First-principles data

Q: What does r²SCAN-D4/SMD//B3LYP-D4 give for the aqueous cleavage of the Si-Ge bond of Si(GeH3)(OH)2-GeH3 (a cluster model of SiGe) by water (2 further explicit waters, in pure water, an alternative to the lowest path found, direct path with no adduct) (remark: this method missed its lab check; ωB97M-V's barriers for Ge and SiGe are far above those from measured etch rates)?
A: The overall free-energy barrier ΔG‡ (25 °C, largest climb from the reactants or any earlier minimum) is 79.0 kJ/mol.

Task: estimate the PBE0-D3(BJ)/SMD//B3LYP-D4 result for HF-induced cleavage of the Si-C bond of SiF3-CH2F in water (cluster model of an as-deposited or plasma-treated low-k film) (extra explicit waters: 3, etchant: 1 M, mechanism: associative) (remark: this method missed its lab check).
Answer: Gibbs free energy of activation ΔG‡ at 25 °C for the greatest climb from the reactants or any previously reached minimum (whether or not on the path) 131.8 kJ/mol and base-10 logarithm of the per-bond Eyring rate in s⁻¹ at 25 °C and an etchant concentration of 1 mol L⁻¹ -10.3

Task: estimate the PBE0-D3(BJ)/SMD//B3LYP-D4 result for the aqueous HF etch reaction that breaks the In-O bond of [In(OH)3-OSi(OH)3]⁻ (In-silicate model cluster) (pathway other than the lowest located, new ligand first coordinates at the metal center, 3 additional waters treated explicitly, 1 molar etchant) (remark: this method missed its lab check; the metal has fewer neighbors than in many solids, so may react far more easily than its film; the metal may hold too few waters; ωB97M-V's barriers on metals are below measured ones; forms with a further bridge, which can be much lower, were left out).
Answer: overall free-energy barrier ΔG‡ (25 °C, largest climb from the reactants or any earlier minimum) 31.2 kJ/mol

Task: estimate the DLPNO-CCSD(T)/CBS//B3LYP-D4 plus ωB97M-V/SMD solvation result for the aqueous cleavage of the Si-N bond of Si(NH2)(OH)2-NH2 (a cluster model of silicon nitride) by two HF (3 further explicit waters, etchant at 1 mol/L, its parts already together, an alternative to the lowest path found, associative path) (remark: this method missed its lab check; ωB97M-V's Si-N barriers are far below those from measured etch rates).
Answer: overall free-energy barrier ΔG‡ (25 °C, largest climb from the reactants or any earlier minimum) 48.6 kJ/mol